formula  space group  case  method  remark  computed bandgap energy [eV]  expt.
orthorhombic Sc₃SbIn₂F₁₄  Imm2  -  sX-LDA  -  4.52  -
Tl2O6BrCl  R3m  -  BLYP  -  3.33  -
6H-silicon carbide  P6₃mc  [1-100]–[11-20] shear strain: +2.25%  B3PW91  -  3.21  unstrained SiC (6H, P63mc): band gap = 2.86 eV (298 K, indirect)
monoclinic ZnCdHg₄S₂Se₄  Cm  ε_biax = +4.5% in the (100) plane  WC  -  0.00  -
orthorhombic Li₉BiSb₂  Immm  ε_biax = -1.5% in the (001) plane  evGW@r2SCAN  doubtful: the k-mesh, or the interpolation on it, may be too coarse  1.23  -
Hf4ZnIn3  I4/mmm  -  BEEF-vdW  -  0.00  -
monoclinic C₉H₃Cl₂NO₂S  C2/c  -  DD-r2SCANH  -  5.21  -
Zn3STe2  P3m1  +1% uniaxial strain along [1-100], other dimensions held  HSE06  -  1.18  -